First-principles data

Compound & Space group & Functional & E_form [eV atom⁻¹] \\
\hline
Mo2Ni2Ge3Si & Pm & GGA-PBEsol & -0.18 \\